Computed values

Crystal & Space group & System & Theory & Remark & Result \\
\hline
MgTaRh2 & P4/mmm & Nb substituting for Ta, 1 in 8 & AM05 & doubtful: it includes the strain energy of another functional's geometry & substitutional energy 0.04 eV \\
Ba2BiTaO6 & R-3 & neutral Ta-on-Ba antisite, 40-atom cell & r2SCAN meta-GGA & - & total magnetization of the cell 1 μB; maximum site-projected spin moment 0.083 μB \\
MgLaCu2 & P63/mmc & - & DFT (PBEsol) & - & calculated bandgap energy 0.00 eV \\
(110) MoPt surface & Pmma & 7.0 Å film & DFT (PBEsol) & - & workfunction 4.72 eV \\
YRh₄Ga₆ & P-6m2 & Fe substituting for Rh (10-fold site), 1 in 12 & r2SCAN meta-GGA & - & substitutional energy 2.35 eV \\
Li₂Ta₃N₅ & C2/m & - & HSE06 hybrid DFT & - & calculated bandgap energy 0.00 eV \\
(110) Zr₃Te surface & P4/mmm & 10.5 Å film & HSE06 hybrid DFT & - & electronic density of states near the Fermi level (within about 0.2 eV) 0.716 states/eV per atom \\
Mn₂Co₂₁B₆ & Fm-3m & Zn substituting for Co (3-fold site), 1 in 21 & HSE06 hybrid DFT & doubtful: it includes the strain energy of another functional's geometry & substitutional energy -0.14 eV \\
LuRhSn & P31m & neutral Lu vacancy, 27-atom cell & optB88-vdW & - & electronic density of states near the Fermi level (within about 0.4 eV) 0.573 states/eV per atom \\
Sn₃Ge₄Si₅ & Pm & P substituting for Ge (next to 2 Ge and 2 Si), 1 in 8 & r2SCAN+SOC & doubtful: it includes the strain energy of another functional's geometry & substitutional energy 0.54 eV \\
(010) TiSi₃C₄ surface & Cm & 4.7 Å film & DFT (PBEsol) & - & ionization potential 4.78 eV \\
Hf6GaBi2 & P-62m & neutral Hf-on-Bi antisite, 27-atom cell, from the pure elements & rev-vdW-DF2 & doubtful: it includes the strain energy of another functional's geometry & formation energy 2.15 eV \\
OsO2Br2 & Fmmm & - & r2SCAN+D3(BJ) & - & atomic volume 20.7 Å3/atom \\
Ag₂SnSb & P2₁/m & neutral Sn-on-Ag antisite defect (site 1 of 2), 32-atom cell, from the pure elements & DFT (PBEsol) & - & formation energy 0.31 eV \\
(10-10) Zr₃RuRh₂ surface & P-3m1 & 8.0 Å film & rMS-RPBEl & doubtful: it includes the strain energy of another functional's geometry & surface formation energy 1.77 J/m2 \\
(001) Rb₂PdH₂ surface & I4/mmm & 6.3 Å film & r2SCAN+rVV10+SOC & - & electron affinity 0.47 eV \\